Computed values

MACE-MPA-0 (machine-learned potential) gives KRbGe2O3 (space group R-3m, no. 166) a stiffness matrix element C44 of 11.33 GPa, a Poisson's ratio (Hill) of 0.227, a polycrystalline P-wave velocity of 3.957 km/s, a transverse acoustic velocity vT in polycrystalline form of 2.352 km/s and a Debye characteristic temperature from elastic data of 281.8 K.
HSE06@PBE predicts that zincite (zinc(II) oxide) has a theoretical band gap Eg of 2.6 eV. When ZnO (P63mc) is measured, the band gap is 3.37 eV (300 K).
PBE gives ordered ScGa0.5Al0.5O3 (space group R3, no. 146) a bulk modulus B of 175 GPa.
PBE gives GaSc3N4 (space group Pmm2) a d_max from Sc to its first coordination shell of 2.260 Å.
PET-MAD-S 1.6+D3(BJ) (machine-learned potential) predicts that ordered Al0.25In0.5Ga0.25N (space group Cm, no. 8) has a V/N of 13 A^3/atom.
PBE gives GeSiCSn (space group P3m1, no. 156) a heat of formation of 0.4 eV/atom.
WC predicts that RuCuAl4 (space group P4/mmm) has a density of electronic states g(E) within roughly 0.2 eV on either side of the Fermi level of 0.347 states/eV per atom.
PBE gives LuFeAl (space group Amm2, no. 38) a maximum site-projected spin moment of 1.940 μB.
optB88-vdW predicts that ordered W0.5Mo0.5Te2 (space group P-6m2, no. 187) (biaxially strained by +1% in the (0001) plane) has a V/N of 27 A^3/atom.
PBEsol gives MoCo3 (space group Pm-3m, no. 221) (same cell size and shape as TaCo3) a lowest zone-centre optic mode frequency (negative when imaginary) of 154.5 1/cm.
LDA predicts that Cs2TeBrF6 (space group Fm-3m) has a density of electronic states g(E) within roughly 0.2 eV on either side of the Fermi level of 0.402 states/eV per atom.
PBE predicts that sulphur (space group Pmma, no. 51) has a bulk modulus B of 17 GPa. As measured, S (orthorhombic, Fddd) has a bulk modulus of 7.7 GPa.
optB86b-vdW gives PtTe (space group Fm-3m, no. 225) a density of electronic states g(E) within roughly 0.2 eV on either side of the Fermi level of 0.525 states/eV per atom and a mean magnitude of the group velocity on the Fermi surface of 11.36 10⁵ m/s.
PBE gives ordered PbHf0.5Zr0.5O3 (space group P4/mmm, no. 123) (remark: doubtful) a directionally averaged hole effective mass (harmonic mean) of 1.752 m_e.
PBE predicts that cubic perovskite CsCdF3 (space group Pm-3m) has a heat of formation of -2.5 eV/atom.
HSE06 gives Cs2MoTlF6 (space group Fm-3m) a maximum site-projected spin moment of 1.757 μB.
PET-OMat-S (machine-learned potential) predicts that In3Al2GaN6 (space group P31m, no. 157) has a bulk modulus B of 144 GPa.
EAM (force field) predicts that TiTaCo8Cu2 (space group R3m, no. 160) (-2% strain applied along the [0001] axis) has an E_strain of 3.159 meV atom⁻¹ and a σ_uniaxial (tensile > 0) of -4.055 GPa.
optB88-vdW gives Si5C3 (space group Cm) a V/N of 13 A^3/atom.
MEAM (force field) predicts that Mn2Fe2CoNi3 (space group P4mm, no. 99) (biaxially strained by +1.5% in the (001) plane) has an E_strain of 3.815 meV atom⁻¹ and an average in-plane normal stress (+ tensile, − compressive) of 3.375 GPa.
r²SCAN predicts that MnTeO3 (space group Pnma) has a maximum site-projected spin moment of 4.540 μB.
LDA predicts that manganese(II) telluride (space group F-43m, no. 216) (3 GPa) has a theoretical band gap Eg of 0.0 eV. When MnTe (zincblende, F-43m) is measured, the band gap is 3.18 eV (film, 10 K).
PBEsol predicts that 6H-ZnS (space group P63mc) (-4.5% biaxial strain in the (0001) plane, other dimensions held) has a theoretical direct gap Eg,dir of 2.146 eV. In experiments on unstrained ZnS (6H, P63mc), the band gap is 3.84 eV.
HSE06 predicts that LaYSc2O6 (space group P-3m1, no. 164) has a theoretical direct gap Eg,dir of 4.919 eV.